First-principles data

* Al1 Au2 Ba6 [Fmmm], neutral Au interstitial, 27-atom supercell: GGA-PBEsol density of states within about 0.4 eV of the Fermi level 0.841 states/eV per atom